First-principles data

compound & space group & system & functional & energy of cleavage [J/m^2] \\
\hline
scandium(III) iodide & R-3 & nanosheet, 2-layer-thick film & MACE-MPA-0+D3(BJ) (machine-learned potential) & 0.25 \\
indium(II) sulfide & R-3m & nanosheet, 2-layer-thick film & rVV10 & 0.33 \\